Within GFN1-xTB (tight binding), AlB3N4 in P3m1 ((11-20) in-plane biaxial strain of +2%, no out-of-plane cell relaxation) is found to have a hole conductivity effective mass (directional harmonic mean) of 2.302 m0, a total energy per atom referenced to zero strain of 11.94 meV/atom and a half-trace of the in-plane stress tensor (compression negative) of 12.56 GPa.

Within TPSS, ordered Hg0.5Mg0.5Se0.5Te0.5 in R3m is found to have a hole conductivity effective mass (directional harmonic mean) of 0.121 m0.

Within r²SCAN, ordered CdSe0.75Te0.25 in Cm is found to have a hole conductivity effective mass (directional harmonic mean) of 0.228 m0.

Within AM05, TiWO5 in C2 (cell parameters taken from HfWO5) is found to have a hole conductivity effective mass (directional harmonic mean) of 2.501 m0.